First-principles data

Crystal	System	Theory	Remark	Result
clean Si(111)-2×2 with adatoms	band of the Si-H stretch of SiH bonded to four Si (one mode per cell) at the reacting site after the step BH3(g) → BH2* + H* (at an adatom and the nearest rest atom (bare Si and bare Si)), 1.5 nm² supercell	DFT-PBEsol	not checked against measurements; the product may have lower forms	infrared intensity (per cell, field normal to the surface) 49 km/mol
aminated monoclinic HfO2(001), with 3.8 bridging NH2 and 3.8 bridging OH per nm²	band of the rock of NH2 bonded to two Hf (4 modes per cell), 1.1 nm² supercell	DFT-PBEsol	not checked against measurements; rough, from few k-points	infrared intensity (per cell, summed over both in-plane directions) 95 km/mol
amorphous SiO2 with 4.1 OH per nm²	band of the rock of CH3 bonded to N (mixed with the umbrella of CH3 bonded to Si; the highest in wavenumber of 4 such; one mode per cell) at the reacting site before the step O-H* + O-SiMe2(NMe2)* → (O)2SiMe2* + HNMe2 (earlier: SiMe2(NMe2)2 binds at O-H and loses NMe2 as HNMe2), 1.5 nm² cell	r2SCAN+rVV10	not checked against measurements; one small patch, and a learned potential made the glass	infrared intensity (per cell, field normal to the surface) 1.0 km/mol
Ge(100)-2×1 saturated with one OH and one H per dimer (OH groups aligned on one side of the row)	band of the Hf-Cl stretch of Cl bonded to Hf (the lower in wavenumber of 2 such; one mode per cell) at the reacting site after the step O-H* + HfCl4 → O-HfCl3* + HCl, 1.3 nm² supercell	r2SCAN+rVV10	not checked against measurements; this method's intensities are noisy on Si and Ge, and weak ones by twofold or more; the product may have lower forms	infrared intensity (per cell, field normal to the surface) 0.9 km/mol
β-Si3N4(0001) with 6.0 NH2 and 6.0 NH per nm²	band of the antisymmetric Si-C stretch of CH3 bonded to Si (mixed with the rock of CH3 bonded to Si; one mode per cell) at the reacting site after the step N-H* + SiMe3Cl → N-SiMe3* + HCl, 1.5 nm² cell	DFT-PBEsol	not checked against measurements; the product may have lower forms; rough, from few k-points	infrared intensity (per cell, summed over both in-plane directions) 1.9 km/mol
surface-hydroxylated α-Al2O3(0001) with bridge-bonded OH at an areal density of 15.3 nm⁻²	band of the O-H stretch of hydrogen-bonded OH bonded to two Al (the lower in wavenumber of 2 such; one mode per cell) at the reacting site after the step O-H* + SiMe3(NMe2) → O-SiMe3* + HNMe2, 1.4 nm² supercell	DFT-PBEsol	not checked against measurements; the product may have lower forms	infrared intensity (per cell, field normal to the surface) 0.1 km/mol
bare Ru(0001)	band of the O-C stretch of CH3 bonded to O (mixed with the skeletal bend at Ru bonded to O and 9 Ru; one mode per cell) at the reacting site before the step OMe* + H* → MeOH (earlier: MeOH dissociates at a bond to H), 1.0 nm² cell	r2SCAN+rVV10	not checked against measurements	infrared intensity (per cell, field normal to the surface) 58 km/mol
AlN(10-10), with one NH2 on each top Al and one H on each top N	band of the bend of NH bonded to Al and Si (the higher in wavenumber of 2 such; one mode per cell) at the reacting site after the step N-H* + SiMe3(NMe2) → N-SiMe3* + HNMe2, 0.9 nm² cell	r2SCAN+rVV10	not checked against measurements; the product may have lower forms	infrared intensity (per cell, field normal to the surface) 48 km/mol
OH-terminated 4H-SiC(0001) (one OH per surface Si atom)	band of the rock of CH3 bonded to Si (mixed with the Si-O stretch of OH bonded to Si; the highest in wavenumber of 3 such; 4 modes per cell) at the reacting site after the step O-H* + SiMe3(NMe2) → O-SiMe3* + HNMe2, 1.0 nm² supercell	DFT-PBEsol	not checked against measurements; an idealized termination; the product may have lower forms; rough, from few k-points	infrared intensity (per cell, summed over both in-plane directions) 330 km/mol